{"compound": "OH-terminated α-cristobalite SiO2(101) bearing 4.9 single Si–OH groups per square nanometer", "system": "C atom (in C2H6AlO3; bonded to 3 H and Al) of the adsorbed product of the step O-AlMe2* + O3 → O-AlMe(CH2-OOOH)* (earlier: AlMe3 monomer binds at O-H and loses Me as CH4), coverage 0.61 × 10¹⁴ cm⁻²", "method": "r2SCAN on r2SCAN+rVV10 geometries", "remark": "the product may have lower forms", "Bader charge on C in the ground state [e]": -0.66, "Bader charge of C with the core hole (hole charge included) [e]": -1.34, "ΔN_Bader of the adsorbate (core-hole state minus ground state, overestimates charge transfer)": 0.09}